Calculated properties

1. scission of the hafnium–oxygen bond of Hf(OH)3-OTi(OH)3, a cluster model of doped or mixed HfO2, by HCl in water, 3 further explicit waters, etchant at 1 mol/L, its parts already together, a path on which the metal first binds the new group: PBE0-D3(BJ)/SMD//B3LYP-D4 (remark: this method missed its lab check; includes the metal's uptake of water; the metal may hold too few waters; forms with a further bridge, which can be much lower, were left out) G_rel of the 1st TS (forming Hf–Cl bond, 25 °C, zero at separated reactants) -15.8 kJ/mol, relative Gibbs energy of intermediate 1 (bond intact, new group other than H2O on the metal center, 25 °C, separated reactants = 0) -46.0 kJ/mol, Gibbs free energy of TS2 (2 H transfers) relative to the separated reactants at 25 °C -9.2 kJ/mol, Gibbs free energy change at 25 °C from the separated reactants to the second intermediate, with the bond intact and a new non-water ligand on the metal center -20.0 kJ/mol, relative Gibbs energy of TS3 (Hf-O scission, 25 °C, separated reactants = 0) -1.5 kJ/mol
2. reaction in which H2O2 oxidizes the Si-Si bond of the silicon model cluster Si(OH)3-SiH2F in water, 3 further explicit waters, etchant at 1 mol/L, multistep oxidation: DLPNO-CCSD(T)/CBS//B3LYP-D4 plus ωB97M-V/SMD solvation (remark: this method missed its lab check; in ωB97M-V/SMD it lies below a neighboring minimum, so is no barrier from that side) Gibbs energy of activation for TS1 measured from the separated reactants (Si-O formation and H transfer, 25 °C) 47.4 kJ/mol
3. the aqueous cleavage of the Ge-Ge bond of GeH2(GeH3)-GeH3 (a cluster model of germanium) by F⁻, 2 further explicit waters, etchant at 1 mol/L, direct path with no adduct: r²SCAN-D4/SMD//B3LYP-D4 (remark: this method missed its lab check; no saddle was found, so a constrained structure stands in for it; in ωB97M-V/SMD it lies below a neighboring minimum, so is no barrier from that side) ΔG(TS1) vs. separated reactants (Ge-F forms, Ge-Ge breaks, 25 °C) 123.8 kJ/mol
4. aqueous cleavage of the Zn-O bond of Zn(OH)(H2O)2-OZn(OH)(H2O)2 (a cluster model of an oxide of In, Ga, Zn or Sn, such as IGZO or ITO) by HO2⁻ (keeping its O-O bond), 3 further explicit waters, etchant at 1 mol/L, a path on which the metal first binds the new group: r²SCAN-D4/SMD//B3LYP-D4 (remark: this method missed its lab check; in ωB97M-V/SMD it lies below a neighboring minimum, so is no barrier from that side; includes the metal's uptake of water; the metal may hold too few waters; forms with a further bridge, which can be much lower, were left out) Gibbs energy of activation for TS1 measured from the separated reactants (Zn-O formation and H transfer, 25 °C) -44.4 kJ/mol
5. wet-etch step in which the Ge-O bond of the SiGe oxide model Ge(OH)3-OSiH3 is acid-hydrolyzed with aqueous H3O⁺, 1 further explicit water, etchant at 1 mol/L, associative path: r²SCAN-D4/SMD//B3LYP-D4 (remark: this method missed its lab check; in ωB97M-V/SMD it lies below a neighboring minimum, so is no barrier from that side; with so few waters the separated reactants lie too high, so the etchant seems too reactive) Gibbs energy of activation for TS1 measured from the separated reactants (Ge-O formation and H transfer, 25 °C) 49.6 kJ/mol, ΔG(separated reactants → TS2) at 25 °C (H transfer) 44.8 kJ/mol
6. Si–Ge bond oxidation in Si(GeH3)2(OH)-GeH3 (SiGe cluster model) by aqueous H2SO5, 3 further explicit waters, etchant at 1 mol/L, its parts already together, multistep oxidation: r²SCAN-D4/SMD//B3LYP-D4 (remark: this method missed its lab check; in ωB97M-V/SMD it lies below a neighboring minimum, so is no barrier from that side) Gibbs free energy of the first transition state (Si-O bond formation and 2 H transfers) relative to the separated reactants at 25 °C 64.9 kJ/mol
7. Si etch reaction in which OH⁻(aq) accompanied by N(CH3)4⁺(aq) cleaves the Si-Si bond of the model cluster SiHF2-SiH3, 3 further explicit waters, etchant at 1 mol/L, its parts already together, associative path: ωB97M-V/C-PCM//B3LYP-D4 (remark: this method missed its lab check; no saddle was found, so a constrained structure stands in for it) G_rel of the 1st TS (forming Si–O bond, 25 °C, zero at separated reactants) 27.2 kJ/mol
8. reaction of the HF2⁻ anion with VO(OH)2–OVO(OH)2 (model compound for V2O5) that cleaves the V–O linkage in water, 3 further explicit waters, etchant at 1 mol/L, a path on which the metal first binds the new group: ωB97M-V/SMD//B3LYP-D4 (remark: this method missed its lab check; includes the metal's uptake of water; the metal may hold too few waters; forms with a further bridge, which can be much lower, were left out) Gibbs energy of activation for TS1 measured from the separated reactants (V-F formation and H transfer, 25 °C) 28.6 kJ/mol, relative Gibbs energy of intermediate 1 (bond intact, new group other than H2O on the metal center, 25 °C, separated reactants = 0) -10.4 kJ/mol, Gibbs free energy change at 25 °C from the separated reactants to the second intermediate, with the bond intact and a new non-water ligand on the metal center -8.4 kJ/mol, relative Gibbs energy of IM3 (bond unbroken, new non-aqua ligand on the metal center, separated reactants = 0, 25 °C) 7.4 kJ/mol
9. Ga-As scission by HOAc (aqueous, GaAs modeled as the cluster Ga(OH)2(H2O)-AsH2), 3 further explicit waters, etchant at 1 mol/L, a path on which the metal first binds the new group: PBE0-D3(BJ)/SMD//B3LYP-D4 (remark: this method missed its lab check; in ωB97M-V/SMD it lies below a neighboring minimum, so is no barrier from that side; includes the metal's uptake of water; the metal may hold too few waters) Gibbs energy of activation for TS1 measured from the separated reactants (Ga-O formation and H transfer, 25 °C) -11.8 kJ/mol
10. the aqueous oxidation of the Si-Ge bond of Si(GeH3)2F-GeH3 (a cluster model of SiGe) by HO2⁻, 3 further explicit waters, etchant at 1 mol/L, multistep oxidation: LC-ωPBE-D3(BJ)/SMD//B3LYP-D4 (remark: this method missed its lab check; no saddle was found, so a constrained structure stands in for it; a structure keeps a stray imaginary mode) G_rel of the 1st TS (forming Si–O bond, 25 °C, zero at separated reactants) 26.8 kJ/mol
11. aqueous cleavage of the Hf-O bond of Hf(OH)3-OTi(OH)3 (a cluster model of doped or mixed HfO2) by F⁻, 3 further explicit waters, etchant at 1 mol/L, a path on which the metal first binds the new group: ωB97M-V/C-PCM//B3LYP-D4 (remark: this method missed its lab check; includes the metal's uptake of water; the metal may hold too few waters; forms with a further bridge, which can be much lower, were left out) G_rel of the 1st TS (forming Hf–F bond, 25 °C, zero at separated reactants) -53.7 kJ/mol, relative Gibbs energy ΔG of the intermediate (bond uncleaved, incoming non-water group bound to the metal, 25 °C, separated reactants as zero) -123.6 kJ/mol, ΔG of TS2 vs. separated reactants (Hf–O cleavage, 25 °C) -57.6 kJ/mol
12. aqueous-phase oxidation of the germanium–silicon bond in GeH2(OH)-SiH3 (a model cluster for SiGe) using H2O2 as the oxidant along with HCl, 3 further explicit waters, etchant at 1 mol/L, its parts already together, multistep oxidation: LC-ωPBE-D3(BJ)/SMD//B3LYP-D4 (remark: this method missed its lab check; in ωB97M-V/SMD it lies below a neighboring minimum, so is no barrier from that side) Gibbs energy of activation for TS1 measured from the separated reactants (Si-O formation and H transfer, 25 °C) 66.8 kJ/mol
13. Si-Si cleavage reaction between F⁻(aq) and the SiH2(SiH3)-SiH3 cluster model of silicon, no further explicit waters, etchant at 1 mol/L, associative path: r²SCAN-D4/SMD//B3LYP-D4 (remark: this method missed its lab check; no saddle was found, so a constrained structure stands in for it; with so few waters the separated reactants lie too high, so the etchant seems too reactive) G_rel of the 1st TS (forming Si–F bond, 25 °C, zero at separated reactants) -2.2 kJ/mol, ΔG(TS2, Si–Si cleavage) vs. separated reactants at 25 °C 28.3 kJ/mol